Q: What does DD-PBE0 on HSE06 geometries give for a Mn<sub>Ga</sub>-Al<sub>Ga</sub> pair in wurtzite gallium nitride [P6<sub>3</sub>mc] (charge 0, spin 2, about Cs symmetry, nucleus: Ga with 4 N at 1.94 to 1.95 Å, 3.2 Å from the atom with the most spin, mean of 2 alike) (remark: the isotropic part lacks core polarization)?
A: The ⁶⁹Ga isotropic hyperfine coupling is 17.2 MHz and the axial hyperfine coupling constant b of ⁶⁹Ga (with A∥ = a + 2b) is 1.29 MHz.